Calculated properties

gaseous W(CO)5(PH3), name: pentacarbonyl(phosphine)tungsten by ωB97M-V//ωB97X-D3(BJ) -> weight of C-centered 2p orbitals in the fragmented anion's excess-electron orbital 44 %, weight of O-centered 2p orbitals in the fragmented anion's excess-electron orbital 19 %, weight of W-centered 5d orbitals in the fragmented anion's excess-electron orbital 18 %, weight of P-centered 3p orbitals in the fragmented anion's excess-electron orbital 6 %, fraction of the fragmented anion's excess-electron orbital lying outside the occupied free-atom shells 7 %, r_rms of the excess-electron orbital (fragmented anion) 2.4 Å